{"formula": "V5MoFe2", "sg": "I4/mmm", "xc": "AM05", "DOS near EF (about ±0.4 eV) [states/eV per atom]": 0.840}
{"formula": "CaMgCu2P2", "sg": "P-3m1", "case": "(11-20) slab, 7.9 Å slab", "xc": "rMS-RPBEl", "E_vac − E_CBM [eV]": 2.89}
{"formula": "LaBr3", "case": "(0001) film, about 11 Å thick, with Cl for the outermost Br", "xc": "HSEsol", "E_vac − E_CBM [eV]": 2.53}
{"formula": "Y2Pd2In", "sg": "P4/mbm", "case": "(100) slab, 15.3 Å slab", "xc": "HSE06", "calculated band gap [eV]": 0.00}
{"formula": "Rh2Pt", "sg": "Pnma", "xc": "PBEsol", "DOS near EF (about ±0.4 eV) [states/eV per atom]": 1.522, "G_VRH [GPa]": 146.8, "E_VRH [GPa]": 377.4, "ν_VRH": 0.286, "longitudinal wave velocity of the polycrystalline aggregate [km s⁻¹]": 5.558, "transverse sound velocity vt of the polycrystalline aggregate [km s⁻¹]": 3.043}
{"formula": "Ga8Te3Se4S", "sg": "P1", "case": "As substituting for Te (site 1 of 3), 1 in 6", "xc": "r2SCAN+D3(BJ)", "remark": "doubtful: the moment doesn't fit the electron count, so bands are partly filled on this k-mesh", "total magnetic moment per cell [μB]": 0.556, "maximum local spin moment [μB]": 0.040}
{"formula": "Au7Ag2", "sg": "P-31m", "xc": "EAM (force field)", "G_VRH [GPa]": 30.69, "E_VRH [GPa]": 86.31, "elastic tensor component C11 [GPa]": 205.4, "elastic tensor component C12 [GPa]": 132.4, "elastic tensor component C13 [GPa]": 121.6, "elastic tensor component C33 [GPa]": 216.1}
{"formula": "V5Mo", "sg": "C2/m", "case": "(110) slab, 11.0 Å slab", "xc": "HSE06", "DOS near EF (about ±0.2 eV) [states/eV per atom]": 0.934}
{"formula": "Na3H2I", "sg": "Immm", "case": "(100) slab, 8.6 Å slab", "xc": "HSE06", "valence band maximum below the vacuum level [eV]": 5.50}
{"formula": "Cu3In2", "sg": "P-3m1", "case": "(0001) surface, 5.4 Å film", "xc": "LDA", "remark": "doubtful: it includes the strain energy of another functional's geometry", "surface energy per unit area [J/m2]": 1.02}
{"formula": "As2S5 (arsenic(V) sulfide)", "sg": "C2/c", "case": "Se substituting for S (site 2 of 3), substituted fraction x = 1/20", "xc": "LDA", "remark": "doubtful: it includes the strain energy of another functional's geometry", "substitution energy [eV]": 0.20}
{"formula": "RhPd8", "sg": "I4/mmm", "xc": "SCAN+rVV10", "DOS near EF (about ±0.4 eV) [states/eV per atom]": 1.722}
{"formula": "CoPt3", "sg": "Pm-3m", "case": "Ni substituting for Pt, 1 in 24", "xc": "HSE12s", "remark": "doubtful", "total magnetic moment per cell [μB]": 29.67}
{"formula": "Sr4MgZnAs4", "sg": "Cm", "xc": "MACE-MPA-0+D3(BJ) (machine-learned potential)", "mean atomic volume [Å3/atom]": 26.9}
{"formula": "Ag9Cu", "sg": "Pmmm", "case": "(110) surface, 9.3 Å film", "xc": "LDA", "remark": "doubtful", "DOS near EF (about ±0.2 eV) [states/eV per atom]": 0.404}
{"formula": "GaN (gallium(III) nitride)", "case": "vanadium substituting for Ga, substituted fraction x = 1/24", "xc": "HSE06", "substitution energy [eV]": -0.68}
{"formula": "CoPSe (cobalt phosphoselenide)", "sg": "P2_13", "case": "neutral antisite Co on the P sublattice, cell size N_atoms = 48", "xc": "HSE06", "calculated widest band gap in the vicinity of the Fermi level [eV]": 1.633, "calculated E_LUMO − E_HOMO [eV]": 1.633}
{"formula": "InAl5As6", "sg": "C2", "xc": "r²SCAN", "unit-cell parameter a [Å]": 12.84, "lattice parameter b [Å]": 5.744, "c [Å]": 8.129, "density [g/cm^3]": 4.083, "average nearest-neighbour interatomic distance [Å]": 2.469, "cell angle beta (conventional cell) [°]": 108.4}
{"formula": "FeNi2", "sg": "I4_1/amd", "case": "(001) slab, 10.5 Å slab", "xc": "r²SCAN", "average nearest-neighbour interatomic distance [Å]": 2.451, "slab thickness between the outermost nuclei [Å]": 8.853, "closest atom–atom distance [Å]": 2.418}
{"formula": "Ag3Cu2NiSn2", "sg": "P-4m2", "case": "Au substituting for Ni, 1 in 4", "xc": "r²SCAN", "substitution energy [eV]": -0.32}
{"formula": "AlBN2", "sg": "R3m", "case": "neutral B-on-Al antisite, 52-atom cell", "xc": "RS-DDH", "calculated widest band gap in the vicinity of the Fermi level [eV]": 4.913, "calculated E_LUMO − E_HOMO [eV]": 4.913}
{"formula": "TaSnSe2", "sg": "P6_3/mmc", "case": "(11-20) slab, 5.1 Å slab", "xc": "PET-OMat-S (machine-learned potential)", "surface energy per unit area [J/m2]": 0.77}
{"formula": "InAlBAs3", "sg": "Pm", "xc": "HSE06", "ΔEf [eV per atom]": -0.13}
{"formula": "YAlGeO5", "sg": "Pbam", "xc": "N12", "calculated widest band gap in the vicinity of the Fermi level [eV]": 4.266, "calculated E_LUMO − E_HOMO [eV]": 4.266}